DFT results

| Compound | Case | Theory | Remark | Result |
|---|---|---|---|---|
| bare rutile GeO2(110) | ordered monolayer of the alcohol C18H38O (R-OH → RO* + H*, R = octadecyl, H* on a surface anion), 3.74 molecules per nm², 2 per cell | rev-vdW-DF2 | sensitive to the slab's thickness; protons moved, so the layer isn't quite the equation's product | no. of gauche bonds in tails 0 per cell; average number of bonds between adsorbate and surface, Nb 1 per molecule; average O–Ge bond length (molecule–surface) 1.97 angstrom |
| hydroxylated α-Al2O3(0001) slab with 15.3 bridging OH per nm² of surface | ordered monolayer of the silanetriol C11H24O3Si (O-H* + R-Si(OH)3 → O-Si(OH)2R* + H2O, R = undec-10-enyl), 3.41 molecules per nm², 2 per cell | rev-vdW-DF2 | the silanes aren't cross-linked | no. of gauche bonds in tails 1 per cell; average number of bonds between adsorbate and surface, Nb 1 per molecule; average Si–O bond length (molecule–surface) 1.67 angstrom |
| bare CoSi2(111), ending in a Si-Co-Si trilayer | ordered monolayer of the carboxylic acid C9H18O2 (R-COOH → RCOO* + ½ H2, R = octyl), 3.28 molecules per nm², 2 per cell | rev-vdW-DF2 | - | no. of gauche bonds in tails 0 per cell; average number of bonds between adsorbate and surface, Nb 2 per molecule; average O–Si bond length (molecule–surface) 1.84 angstrom; bond distance between the adsorbate O and the surface Co 2.00 angstrom |
| pristine Ni(111) | ordered monolayer of the alkyne C12H5F17 (R-C≡CH → RCC* + ½ H2, R = 1H,1H,2H,2H-perfluorodecyl), 3.21 molecules per nm², 1 per cell | rev-vdW-DF2 | - | no. of gauche bonds in tails 0 per cell; average number of bonds between adsorbate and surface, Nb 6 per molecule; average C–Ni bond length (molecule–surface) 1.98 angstrom |
| uncoated RuAl(110) substrate | ordered monolayer of the phosphonic acid C4H11O3P (R-PO(OH)2 → RPO3H* + ½ H2, R = butyl), 3.99 molecules per nm², 1 per cell | rev-vdW-DF2 | r2SCAN+rVV10's magnetism here may be an artefact | no. of gauche bonds in tails 0 per cell; average number of bonds between adsorbate and surface, Nb 2 per molecule; bond distance between the adsorbate O and the surface Al 1.89 angstrom; bond distance between the adsorbate O and the surface Ru 2.22 angstrom |
| uncoated NiAl(110) substrate | ordered monolayer of the amine C4H11N (R-NH2 → RNH2*, R = butyl), 4.33 molecules per nm², 1 per cell | rev-vdW-DF2 | - | no. of gauche bonds in tails 0 per cell; average number of bonds between adsorbate and surface, Nb 1 per molecule; bond distance between the adsorbate N and the surface Al 2.13 angstrom |
| pristine Re(0001) | ordered monolayer of the thiol C18H38S (R-SH → RS* + ½ H2, R = octadecyl), 3.81 molecules per nm², 1 per cell | rev-vdW-DF2 | - | no. of gauche bonds in tails 0 per cell; average number of bonds between adsorbate and surface, Nb 3 per molecule; average S–Re bond length (molecule–surface) 2.46 angstrom |
| bare wurtzite ZnO(10-10) | ordered monolayer of the carboxylic acid C12H25NO2 (R-COOH → RCOO* + H*, R = 11-aminoundecyl, H* on a surface anion), 2.98 molecules per nm², 1 per cell | rev-vdW-DF2 | - | no. of gauche bonds in tails 0 per cell; average number of bonds between adsorbate and surface, Nb 2 per molecule; average O–Zn bond length (molecule–surface) 2.02 angstrom |
| pristine Ta(110) | ordered monolayer of the thiol C11H25NS (R-SH → RS* + ½ H2, R = 11-aminoundecyl), 4.35 molecules per nm², 1 per cell | rev-vdW-DF2 | - | no. of gauche bonds in tails 0 per cell; average number of bonds between adsorbate and surface, Nb 4 per molecule; average S–Ta bond length (molecule–surface) 2.59 angstrom |
| bare AlN(10-10) | ordered monolayer of the thiol C10H5F17S (R-SH → RS* + H*, R = 1H,1H,2H,2H-perfluorodecyl, H* on a surface anion), 2.16 molecules per nm², 1 per cell | rev-vdW-DF2 | - | no. of gauche bonds in tails 1 per cell; average number of bonds between adsorbate and surface, Nb 2 per molecule; bond distance between the adsorbate F and the surface Al 2.06 angstrom; bond distance between the adsorbate S and the surface Al 2.27 angstrom |
| hydroxylated m-HfO2(-111), 2.3 terminal OH nm⁻² and 2.3 bridging OH nm⁻² | ordered monolayer of the silanetriol C8H20O3Si (O-H* + R-Si(OH)3 → O-Si(OH)2R* + H2O, R = octyl), 4.58 molecules per nm², 2 per cell | rev-vdW-DF2 | the silanes aren't cross-linked | no. of gauche bonds in tails 0 per cell; average number of bonds between adsorbate and surface, Nb 2 per molecule; average Si–O bond length (molecule–surface) 1.65 angstrom; average O–Hf bond length (molecule–surface) 2.30 angstrom |
| pristine W(110) | ordered monolayer of the thiol C11H25NS (R-SH → RS* + ½ H2, R = 11-aminoundecyl), 4.72 molecules per nm², 1 per cell | rev-vdW-DF2 | - | no. of gauche bonds in tails 0 per cell; average number of bonds between adsorbate and surface, Nb 3 per molecule; average S–W bond length (molecule–surface) 2.50 angstrom |